Calculated properties

compound; symmetry; case; functional; remark; result
free-standing InSe monolayer with an Pt adatom; -; -; rev-vdW-DF2; -; favored charge state with the Fermi energy at the gap centre 0.00 e
one B atom on free-standing pristine monolayer h-BN; -; where it lands; RPBE-D3(0) on r2SCAN+rVV10 geometries; -; total spin magnetic moment 1 Bohr magnetons
1T-SnS₂ (monolayer, free-standing), defect: O adatom; -; -; rev-vdW-DF2; "the same atoms are lower as another defect; not checked against measurements"; neutral-state formation energy with gaseous O₂ as the reference phase -0.88 eV
gas-phase dissociative ionization e⁻ + i-Si4H10 → Si(SiH3)3 + H⁺ + 2 e⁻; -; -; CCSD(T)//ωB97X-D3(BJ); not checked against measurements; thermochemical threshold at 0 K 17.17 eV
Si(OEt)4 adsorbed on Si0.5Ge0.5(100)-(2×1), with one Cl on each dimer atom; -; adsorbed without dissociation, 0.82/nm²; RPBE-D3//r2SCAN+rVV10; "not checked against measurements; one random arrangement of the alloy"; adsorption energy, defined as E(adsorbate/surface) − E(surface) − E(free adsorbate) -0.56 eV
wurtzite Zn0.67Mg0.33O with Zr on 4.17% of the cation sites and compensating vacancies on 4.17% of the cation sites; -; stress-free, one quasi-random Zn28Mg16Zr2O48 cell, single domain; LDA; not checked against measurements; "stiffness tensor element c11 188 GPa; stiffness tensor element c12 116 GPa; stiffness tensor element c13 101 GPa; stiffness tensor element c33 129 GPa; stiffness tensor element c44 43 GPa"
Si; -; Reᵢ center, lowest-energy structure taken separately for each charge; HSE; -; "relaxation volume of the defect with charge -1, electron chemical potential at the VBM -1.8 Å³; relaxation volume ΔV_rel of the -1 charge state, Fermi energy at the conduction band edge 1.0 Å³; formation energy shift per percent of tensile biaxial (001) strain, q = -1, at EF = EV 14 meV/%; first derivative of the defect formation energy with respect to tensile strain, [110] uniaxial stress, q = -1, Fermi level pinned at the top of the valence band 6 meV/%"
hydroxylated monoclinic-phase HfO₂(1̄11) with 2.3 terminal OH/nm² and 2.3 bridging OH/nm², after adsorbing 0.8 HCl/nm²; -; 1.31 nm² supercell; r2SCAN+rVV10; -; "mean Bader charge of added Cl bonded to 1 Hf -0.72 e; ⟨d(Cl–Hf)⟩ for added Cl bonded to 1 Hf 2.485 angstrom"
trigonal Pt₂Al₃; P3̄m1; platinum-on-aluminum-site plus aluminum monovacancy pair; RPBE; "the same calculation in r2SCAN missed its lab check on diffusion in compounds; its lowest form is 2 × Al vacancy plus Pt interstitial"; effective defect formation energy in the stoichiometric compound at 300 °C 3.66 eV
CH₃O overlayer on Ru(101̄5); -; supercell area of 1.35 nm²; rev-vdW-DF2; -; "average formation energy ΔE_form per adsorbed species at 0.7 adsorbates/nm², with gaseous CH₄, H₂O and H₂ as references -0.03 eV; average formation energy ΔE_form per adsorbed species at 3.0 adsorbates/nm², with gaseous CH₄, H₂O and H₂ as references -0.02 eV; average formation energy ΔE_form per adsorbed species at 4.4 adsorbates/nm², with gaseous CH₄, H₂O and H₂ as references 0.14 eV; average formation energy ΔE_form per adsorbed species at 5.9 adsorbates/nm², with gaseous CH₄, H₂O and H₂ as references 0.22 eV; average formation energy ΔE_form per adsorbed species at 6.6 adsorbates/nm², with gaseous CH₄, H₂O and H₂ as references 0.30 eV; average formation energy ΔE_form per adsorbed species at 8.9 adsorbates/nm², with gaseous CH₄, H₂O and H₂ as references 0.49 eV"
Mo(110) with adsorbed SiH(CH₃)₃; -; -; rev-vdW-DF2; some starts fell apart, so it may be short-lived; "ΔZPE of adsorption -0.03 eV; q_Bader(ads) -0.08 e; Δφ on adsorption at 1.12 nm² per adsorbate -0.55 eV; highest-frequency harmonic mode of the adsorbate 3019 1/cm"
gaseous VO(OMe); -; name: methoxooxovanadium; B2GP-PLYP-D3(BJ)//ωB97X-D3(BJ); the singlet is spin-contaminated, so the true gap is probably about twice this; Eel(S = 0) − Eel(S = 1) 0.34 eV